DFT results

Lu$_{2}$Ir$_{3}$Ga in R-3m
functional: GGA-PBEsol
heat of formation: -0.8 eV per atom

Ti$_{5}$Mo$_{3}$ in Im-3m
functional: HSE06
remark: doubtful: it includes the strain energy of another functional's geometry
heat of formation: 0.1 eV per atom

Li$_{3}$As in Fm-3m
functional: RPA@r²SCAN
remark: doubtful: it includes the strain energy of another functional's geometry
heat of formation: -0.8 eV per atom
measured: Li3As (P63/mmc): formation enthalpy = -0.881 eV/atom

CdGaBiSe in R3m
functional: PET-OMat-S (machine-learned potential)
heat of formation: -0.3 eV per atom

LaPdPb$_{2}$Si in I4mm
functional: LDA
heat of formation: -0.5 eV per atom

SrPbO$_{2}$ in Pmc2$_{1}$
functional: SCAN+rVV10
heat of formation: -2.1 eV per atom

In$_{4}$GaAs$_{2}$Sb$_{3}$ in R3m
functional: optB88-vdW
remark: doubtful: it includes the strain energy of another functional's geometry
heat of formation: -0.1 eV per atom

ScHf$_{2}$Cu$_{3}$ in P4/mmm
functional: AM05
heat of formation: -0.1 eV per atom

Zr$_{3}$IrNi$_{2}$Zn$_{3}$ in P-62m
functional: r²SCAN
heat of formation: -0.5 eV per atom

ZnNiH$_{3}$ in Pm-3m
functional: HSE06
heat of formation: 0.2 eV per atom

AlIn$_{2}$GaO$_{4}$F$_{4}$ in Cm
functional: r²SCAN
heat of formation: -2.5 eV per atom

Pt$_{3}$Pd$_{3}$GeSi$_{2}$ in P-62m
functional: r²SCAN
heat of formation: -0.6 eV per atom

Ti$_{4}$InO$_{2}$S in P-6m2
functional: SevenNet-l3i5 (machine-learned potential)
heat of formation: -1.6 eV per atom

AgIn$_{2}$PSe$_{2}$ in I-4m2
functional: LDA
heat of formation: -0.3 eV per atom

K$_{2}$H$_{2}$S in C2/c
functional: GGA-PBEsol
heat of formation: -0.7 eV per atom

Pb$_{2}$ZnSn$_{3}$S$_{6}$ in C2/m
functional: optB88-vdW
heat of formation: -0.6 eV per atom

Mg$_{2}$SiGeO$_{6}$ in C2/m
functional: RPA@r²SCAN
heat of formation: -2.6 eV per atom

Mg$_{2}$La$_{2}$Pd in I4/mmm
functional: SCAN
remark: doubtful: it includes the strain energy of another functional's geometry
heat of formation: -0.4 eV per atom

LaRu$_{2}$Ga$_{2}$ in I4/mmm
functional: r²SCAN
heat of formation: -0.5 eV per atom

Y$_{3}$LiAl$_{3}$Ge$_{2}$ in P-62m
functional: PET-MAD-S 1.6 (machine-learned potential)
heat of formation: -0.7 eV per atom

In2Si2O7 in C2/m
functional: vdW-DF-cx
heat of formation: -2.4 eV per atom

YScZnAg in F-43m
functional: HSE06
remark: doubtful: it includes the strain energy of another functional's geometry
heat of formation: -0.3 eV per atom

In3Ga2P3Sb2 in R3m
functional: r²SCAN
heat of formation: -0.2 eV per atom

HgCd$_{5}$Se$_{2}$Te$_{4}$ in P3m1
functional: r²SCAN+D4
heat of formation: -0.5 eV per atom

TlFeS$_{2}$ in C2/m
functional: SCAN
remark: not the ground state; doubtful: it includes the strain energy of another functional's geometry
heat of formation: -0.3 eV per atom

NaAlSe$_{2}$ in C2/c
functional: r²SCAN
heat of formation: -1.2 eV per atom

Mo$_{2}$IrRh in P4/mmm
functional: BEEF-vdW
heat of formation: -0.2 eV per atom

CaAlSi in Imma
functional: GGA-PBEsol
heat of formation: -0.4 eV per atom

Y$_{2}$Pd$_{4}$AlGa$_{3}$ in Amm2
functional: HSE06
heat of formation: -0.9 eV per atom

Ni$_{2}$CuSn in P6$_{3}$/mmc
functional: HSE06
heat of formation: 0.0 eV per atom

Zr6CuAg in Pm-3
functional: MACE-MPA-0 (machine-learned potential)
heat of formation: 0.0 eV per atom

Au$_{5}$InF$_{8}$ in I-4m2
functional: GGA-PBEsol
heat of formation: -1.0 eV per atom